Simulation summary

Q: What does r²SCAN give for Sc2AsS [R-3m]?
A: The cell volume per atom is 19.1 Å^3/atom.

Task: estimate the r2SCAN+rVV10 result for a (210) slab of Ag3TaTe2Se2 [F-43m] (remark: perhaps lowered by a distortion).
Answer: surface energy γ 0.45 J/m2

Q: What does r²SCAN give for a (001) slab of Y8As9S7 [Pm] (remark: on the AsS3 side of (001), O next to Y, H to S)?
A: The r²SCAN barrier height E_b for dissociative chemisorption of gaseous H2O is 0.25 eV, the kinetic barrier to dissociation of surface-bound H2O with the r2SCAN meta-GGA is 1.02 eV, the r2SCAN transition-state energy for H2O dissociation is 0.25 eV and the adsorption energy ΔE_ads of H2O dissociated into neighboring fragments, calculated with r2SCAN is 0.11 eV.

Q: What does HSE06 give for SnSi2O6 [C2/c]?
A: The calculated bandgap energy is 5.30 eV.

Q: What does r²SCAN give for a (011) slab of Mo9Zn7Al20 [Fmmm]?
A: The surface energy γ is 1.78 J/m2.

Task: estimate the r²SCAN result for a (0001) slab of Co2GaSnGe [P3m1] (spin-unpolarized).
Answer: surface energy γ 0.88 J/m2

Q: What does r²SCAN give for Ta3Re3O [Fd-3m]?
A: The crystallographic density D_x is 17.79 g/cm³, the energy relative to competing phases is 407 meV atom⁻¹, the atomization energy per atom is 7.64 eV atom⁻¹ and the Fermi-level density of states is 0.90 per eV per atom.

Task: estimate the r2SCAN+rVV10 result for Li2Cr2O7 (lithium dichromate) [P-1].
Answer: compression modulus 35 GPa

Q: What does HSE06 give for Zn28PdO30 [Cm]?
A: The calculated fundamental gap including spin–orbit effects is 2.12 eV, the crystallographic density D_x is 5.70 g/cm³ and the energy relative to competing phases is 36 meV atom⁻¹.

Q: What does r2SCAN+rVV10 give for KBa5SiAsO2 [Pmc2_1]?
A: The shear modulus G is 22 GPa and the tensile modulus is 56 GPa.

Task: estimate the r2SCAN+rVV10 result for Cu2SiSe3 [Cmc2_1].
Answer: compression modulus 75 GPa

Q: What does r²SCAN give for Hf2Ta2C3 [C2/m]?
A: The shear modulus G is 157 GPa and the tensile modulus is 384 GPa.